Calculated properties

Compound	Space group	Case	Theory	Remark	Result
hexagonal gallium nitride	-	nearest-neighbor Li_i–Mn_Ga pair, in its lowest form at each charge	r²SCAN	not checked against measurements	(0/+) charge transition level above the VBM 0.96 eV; ∂(ε(+1/0) − E_VBM)/∂P 11 meV/GPa; pressure coefficient of the depth of the (+1/0) charge transition level below the conduction band edge 25 meV/GPa
Fe adsorbed on free-standing single-layer 2H-MoTe2	-	-	HSE06	the same atoms are lower as another defect; such values missed their lab check	(0/+) charge transition level above the VBM 0.91 eV; (0/+) charge transition level below the CBM 0.66 eV; CTL (+1/0) w.r.t. vacuum -4.31 eV
rutile TiO2	P42/mnm	Ru on Ti's site, net spin 1 μB at charge +3 and 2 μB at charge +2	DD-r2SCAN	depends on the cell's size; the host itself traps this carrier about as well	(2+/3+) charge transition level above the VBM 0.42 eV; (2+/3+) charge transition level below the CBM 3.05 eV
galena (lead sulfide)	Fm-3m, No. 225	Zr_Pb	r2SCAN+rVV10 with HSE06 band edges + a hydrogenic model with r2SCAN's band mass	spin-orbit coupling matters here, and is left out; less sure for a partly filled d or f shell; this method missed its lab check	(+/2+) charge transition level above the VBM 0.80 eV; (+/2+) charge transition level below the CBM 0.00 eV; (0/+) charge transition level above the VBM 0.80 eV; (0/+) charge transition level below the CBM 0.00 eV
α-quartz SiO2	P3221	C on O's site next to Ge on Si's site, in its lowest form at each charge	r²SCAN	its two charges lie on unlike sites or axes; not checked against measurements	(2−/−) charge transition level above the VBM 4.87 eV; ∂(ε(-1/-2) − E_VBM)/∂P -14 meV/GPa; pressure coefficient of the depth of the (-1/-2) charge transition level below the conduction band edge 107 meV/GPa
interstitially incorporated Zn in amorphous Y2O3	-	mean over cells' lowest sites	r²SCAN	not checked against measurements; a learned potential made the glass	(0/2+) charge transition level above the VBM 2.89 eV
Ti_W in free-standing monolayer 2H-WTe2	-	-	rev-vdW-DF2	such values missed their lab check	(2−/−) charge transition level above the VBM 1.12 eV; (2−/−) charge transition level below the CBM -0.02 eV; CTL (-1/-2) w.r.t. vacuum -3.78 eV
IGZO	P2/m, No. 10	nearest-neighbor O_i–W_In pair, with its cations ordered, on the In site with 6 O neighbours at a mean 2.19 Å, net spin 0 μB at charge +1 and 1 μB at charge 0, in a metastable form at charge +1	HSE06	-	(0/+) charge transition level above the VBM 2.75 eV; (0/+) charge transition level below the CBM 0.27 eV
rutile MgF2	P42/mnm	interstitial Ru	DD-RSH-CAM	a lower state may be missing; less sure for a partly filled d or f shell; the host's gap may be too wide; this method missed its lab check	(2+/3+) charge transition level above the VBM 6.40 eV; (2+/3+) charge transition level below the CBM 7.81 eV; (+/2+) charge transition level above the VBM 8.57 eV; (+/2+) charge transition level below the CBM 5.64 eV; (0/+) charge transition level above the VBM 10.56 eV; (0/+) charge transition level below the CBM 3.65 eV
BiSbTe3	P2/m	Ru on Sb's site, an ordered alloy	r2SCAN+rVV10 with HSE06 band edges	an unsure finite-size correction; spin-orbit coupling matters here, and is left out; less sure for a partly filled d or f shell; this method missed its lab check	(−/0) charge transition level above the VBM 0.15 eV; (−/0) charge transition level below the CBM 0.45 eV
t-zirconia	-	C_i	r2SCAN with HSE06 band edges	a lower state may be missing; the host's gap may be too narrow	(2−/2+) charge transition level above the VBM 3.57 eV; (2−/2+) charge transition level below the CBM 2.14 eV
MgZn3Se4	P-43m	Sn on Zn's site, an ordered alloy	G0W0 from r2SCAN + r2SCAN relaxation energies	the host's gap may be too narrow; not converged with the cell's size; not checked against measurements	(+/2+) charge transition level above the VBM 1.45 eV; (0/+) charge transition level above the VBM 1.74 eV
cubic SrTiO3	Pm-3m	Au on Ti's site	DD-RSH-CAM	spin-orbit coupling matters here, and is left out; less sure for a partly filled d or f shell; a charge may not be stable	(2−/−) charge transition level above the VBM 2.70 eV; (2−/−) charge transition level below the CBM 1.57 eV; (3−/2−) charge transition level above the VBM 2.79 eV; (3−/2−) charge transition level below the CBM 1.47 eV
AlGa7As8	F-43m, No. 216	H_i, an ordered alloy	HSE06	a lower state may be missing; spin-orbit coupling matters here, and is left out	(−/+) charge transition level above the VBM 0.84 eV; (−/+) charge transition level below the CBM 0.64 eV
cubic lanthanum oxide	-	W_i	r2SCAN with HSE06 band edges	a lower state may be missing; spin-orbit coupling matters here, and is left out; less sure for a partly filled d or f shell; r2SCAN misplaces the host's 4f levels; an unsure finite-size correction; the host's gap may be too narrow	(5+/6+) charge transition level above the VBM 1.93 eV; (5+/6+) charge transition level below the CBM 3.00 eV
HZO	Pc, No. 7	nearest-neighbor V_O–Ga_Hf pair, on the O site with 2 Hf + 1 Zr neighbours at a mean 2.11 Å, net spin 1 μB at charge +2 and 0 μB at charge +1	r²SCAN	one charge would lose its carrier to a band; the host itself traps this carrier about as well; this method missed its lab check	(+/2+) charge transition level above the VBM -0.15 eV; (+/2+) charge transition level below the CBM 4.62 eV
β-silicon nitride	-	nearest-neighbor Si_N–Si_N pair, in its lowest form at each charge	DD-r2SCAN	its two charges lie on unlike sites or axes; not checked against measurements	(2−/0) charge transition level above the VBM 5.58 eV; ∂(ε(0/-2) − E_VBM)/∂P -30 meV/GPa; pressure coefficient of the depth of the (0/-2) charge transition level below the conduction band edge 44 meV/GPa
cubic indium oxide	-	Mg_In, on the 24d site with 6 O neighbours at a mean 2.19 Å	DD-RSH-CAM	the host's gap may be too wide; this method missed its lab check	(+/2+) charge transition level above the VBM 1.11 eV; (+/2+) charge transition level below the CBM 2.57 eV; (−/+) charge transition level above the VBM 2.08 eV; (−/+) charge transition level below the CBM 1.60 eV
As_W in free-standing monolayer 2H-WS2	-	-	r2SCAN+rVV10	such values missed their lab check	(0/+) charge transition level above the VBM 0.04 eV; (0/+) charge transition level below the CBM 1.94 eV; CTL (+1/0) w.r.t. vacuum -5.91 eV; (−/0) charge transition level above the VBM 1.06 eV; (−/0) charge transition level below the CBM 0.91 eV; CTL (0/-1) w.r.t. vacuum -4.89 eV
2H-aluminum nitride	-	Fe_Al, net spin 4 μB at charge +1 and 5 μB at charge 0	r²SCAN	this method missed its lab check	(0/+) charge transition level above the VBM 0.35 eV; (0/+) charge transition level below the CBM 4.55 eV
an extra Fe atom in amorphous Si3N4	-	mean over cells' lowest sites	HSE06 on r2SCAN geometries	not checked against measurements; a learned potential made the glass; the guest binds to a flaw of the glass in some cells	(+/2+) charge transition level above the VBM 2.15 eV
4H-silicon carbide	-	nearest-neighbor C_i–S_C pair, on the hexagonal site of C, net spin 0 μB at charge +2 and 1 μB at charge +1	DD-r2SCAN	it has rearranged away from the named sites; the pair isn't bound at some charges	(+/2+) charge transition level above the VBM 1.36 eV; (+/2+) charge transition level below the CBM 2.14 eV
sphalerite-type cadmium telluride	-	Ir_Cd	HSE06	spin-orbit coupling matters here, and is left out; less sure for a partly filled d or f shell; a charge may not be stable	(+/2+) charge transition level above the VBM 0.14 eV; (+/2+) charge transition level below the CBM 1.44 eV; (0/+) charge transition level above the VBM 0.20 eV; (0/+) charge transition level below the CBM 1.38 eV
As on W's site in free-standing monolayer 2H-WSe2	-	-	r2SCAN+rVV10	such values missed their lab check	(2−/−) charge transition level above the VBM 2.10 eV; (2−/−) charge transition level below the CBM -0.40 eV; CTL (-1/-2) w.r.t. vacuum -3.24 eV
monoclinic hafnium oxide	P21/c, No. 14	nearest-neighbor Nb_Hf–N_O pair, in its lowest form at each charge	DD-r2SCAN	the pair may not be bound; its two charges lie on unlike sites or axes; not checked against measurements	(2−/−) charge transition level above the VBM 5.33 eV; ∂(ε(-1/-2) − E_VBM)/∂P 38 meV/GPa; pressure coefficient of the depth of the (-1/-2) charge transition level below the conduction band edge -30 meV/GPa
rutile tin dioxide	P42/mnm, No. 136	N_O, net spin 1 μB at charge +4 and 2 μB at charge +3, in a metastable form at charge +4	HISS	it has rearranged away from the named sites; the same atoms are lower as another defect; one charge is never the lowest (negative U); an unsure charge correction; this method missed its lab check	(3+/4+) charge transition level above the VBM 1.45 eV; (3+/4+) charge transition level below the CBM 2.60 eV
rhombohedral YOF	R-3m	Li on Y's site	r2SCAN with HSE06 band edges	the host's gap may be too narrow; the carriers probably lie mostly on the host's atoms	(2−/0) charge transition level above the VBM 1.83 eV; (2−/0) charge transition level below the CBM 4.81 eV
bromellite (beryllium oxide)	-	Au_Be	DD-RSH-CAM	spin-orbit coupling matters here, and is left out; less sure for a partly filled d or f shell; the host's gap may be too wide; this method missed its lab check	(+/2+) charge transition level above the VBM 2.02 eV; (+/2+) charge transition level below the CBM 9.65 eV; (0/+) charge transition level above the VBM 3.73 eV; (0/+) charge transition level below the CBM 7.94 eV; (−/0) charge transition level above the VBM 4.64 eV; (−/0) charge transition level below the CBM 7.02 eV
zinc orthostannate	P4122, No. 91	As_O, on the 8d site with 3 Zn + 1 Sn neighbours at a mean 2.04 Å	r2SCAN with HSE06 band edges	a lower state may be missing; the host's gap may be too narrow; this method missed its lab check	(−/0) charge transition level above the VBM 2.98 eV; (−/0) charge transition level below the CBM 0.29 eV
rhombohedral barium titanate	-	Cr_i	HSE06	a lower state may be missing; less sure for a partly filled d or f shell; a charge may not be stable; an unsure finite-size correction; the carriers may be the host's own; the host's gap is unsure; this method missed its lab check	(5+/6+) charge transition level above the VBM 0.18 eV
interstitial Sb atom in phosphosilicate glass with P/Si ratio 1/8	-	mean over cells' lowest sites	PBEsol on r2SCAN geometries	not checked against measurements; the glass is a bond-switching model	(2+/3+) charge transition level above the VBM 0.70 eV; (+/2+) charge transition level above the VBM 1.51 eV
beta-gallium oxide	C2/m, No. 12	nearest-neighbor V_O–N_O pair, on the O site with 4 Ga neighbours at a mean 2.01 Å and the O site with 3 Ga neighbours at a mean 1.87 Å, net spin 0 μB at charge +3 and 1 μB at charge +2	HSE06	the pair isn't bound at some charges	(2+/3+) charge transition level above the VBM 1.04 eV; (2+/3+) charge transition level below the CBM 3.17 eV